DFT results

Formula & Space group & System & Method & Result \\
\hline
SrMn2F6 & P-31m & - & DFT (PBEsol) & lowest zone-centre optic mode frequency (negative when imaginary) 83.62 cm-1 \\
MoCo & P4/mmm & +1% (001) biaxial strain & DFT-LDA & lowest zone-centre optic mode frequency (negative when imaginary) 181.1 cm-1 \\
Zn$_2$ScGa$_3$O$_8$ & R$\bar{3}$m & - & DFT (PBEsol) & lowest zone-centre optic mode frequency (negative when imaginary) 115.0 cm-1 \\
Sr2AuP & R-3m & - & DFT (PBEsol) & lowest zone-centre optic mode frequency (negative when imaginary) 67.00 cm-1; lattice thermal conductivity (κ$_{xx}$ + κ$_{yy}$ + κ$_{zz}$)/3 at 300 K 1.169 W/mK; κ$_{lat}$ ⊥ c at 300 K 1.238 W/mK; c-axis lattice thermal conductivity at 300 K 1.030 W/mK; average κ$_L$ at 300 K (isotopically pure) 1.169 W/mK \\
Ga$_4$BAs$_5$ & R3m & - & GFN1-xTB (tight binding) & lowest zone-centre optic mode frequency (negative when imaginary) 36.03 cm-1 \\
IrPdCuAl & F$\bar{4}$3m & - & DFT (PBEsol) & lowest zone-centre optic mode frequency (negative when imaginary) 155.6 cm-1 \\
rubidium dibromoiodate (RbIBr$_2$) & R$\bar{3}$m & - & r2SCAN meta-GGA & lowest zone-centre optic mode frequency (negative when imaginary) 34.11 cm-1; direction-averaged optical dielectric constant 3.547; n$_{avg}$ (long-wavelength limit, mean over directions) 1.883; extraordinary minus ordinary refractive index 0.618 \\
ScTa$_5$ & P$\bar{6}$2m & - & PET-MAD-S 1.6 (machine-learned potential) & lowest zone-centre optic mode frequency (negative when imaginary) 33.42 cm-1 \\